orthorhombic Si2P2O (Cmc2_1), -1% biaxial strain in the (001) plane
functional: DFT (PBE)
lattice parameter along the a axis: 10.00 Å
b: 6.304 Å
c-axis lattice parameter: 5.922 Å
ρ_calc: 2.386 g/cm3
mean nearest-neighbour distance: 1.899 Å
minimum first-shell distance around O: 1.683 Å